Calculated properties

## Ru(0001)-p(2×2)-O (θ = 1/4, hcp sites), surface Ru atom (bonded to O and 9 Ru, and to Cl of the adsorbate; 1.1 Å below the adsorbate-free surface's top heavy atom; one of 3 alike) beside the adsorbed product of the step TiCl4 → TiCl3* + Cl*, coverage 0.99 per nm²
PBEsol ΔSCF on r²SCAN+rVV10 geometries results
remark: its lab check passed, but had no case like this; the product may have lower forms
core-level Ru 3d5/2 binding energy (from the Fermi level, calibrated to one measured line): 280.20 eV
core-level Ru 3d5/2 binding-energy shift (relative to the substrate's own line): 0.21 eV

## bare, unpassivated (110) RuAl, surface Ru atom (bonded to H, 6 Al and 4 Ru; level with the adsorbate-free surface's top heavy atom; one of 2 alike) beside reacted HBr (split into Br (on Al and Ru) and H (on Ru)), coverage 1.00 per nm²
r²SCAN ΔSCF on r²SCAN+rVV10 geometries results
remark: its lab check passed, but had no case like this; its calibration, in a metal, may not carry over; other products may be lower
core-level Ru 3d5/2 binding energy (from the Fermi level, calibrated to one measured line): 278.62 eV